Computed values

Crystal & Case & Theory & Remark & Result \\
\hline
the reaction Ru(C2H5)* + O* → Ru(C2H4)* + OH* on Ru(10-11) & - & harmonic transition-state theory on optB88-vdW//rev-vdW-DF2 & the same calculation in rev-vdW-DF2 missed its lab check on barriers & log10(kf/s⁻¹) at 200 °C, per site at unit coverages 2.2; log10(kf/s⁻¹) at 300 °C, per site at unit coverages 3.9; log10(kf/s⁻¹) at 400 °C, per site at unit coverages 5.1; log10 of the reverse rate constant in s⁻¹ at 300 °C, per site at unit coverages 6.9 \\
InGaZnO4 (amorphous, low density, 5.24 g/cm³) & O atom (bonded to 2 In and 1 Zn; 3.86 Å from the defect) at interstitial H (charge -1; as H on metal; nearest metals In at 1.8 Å, In at 1.9 Å, Zn at 2.8 Å, Zn at 3.0 Å and Zn at 3.3 Å) & HSE06 on r²SCAN geometries & such values missed their lab check; a learned potential made the glass; usually not the lowest form at this charge; includes a lasting rearrangement of the glass & C_Q(¹⁷O) 5.23 MHz \\
CH3C(C)CH2_ads on rhodium (111) & - & RPBE//rev-vdW-DF2 & the same calculation in rev-vdW-DF2 missed its lab check & formation energy w.r.t. CH4(g) + H2(g) 4.39 eV \\
wurtzite AlN co-doped with Ca (16.7% of cation sites) and Hf (16.7% of cation sites) & (0001)-oriented film at -2% biaxial strain, single Al32Ca8Hf8N48 special quasirandom structure, monodomain & DFT (r2SCAN) & not checked against measurements & piezoelectric modulus e33 1.21 C/m²; piezoelectric modulus e31 -0.83 C/m²; piezoelectric modulus e15 -0.47 C/m²; effective piezoelectric stress coefficient e31,f of a clamped film -1.37 C/m² \\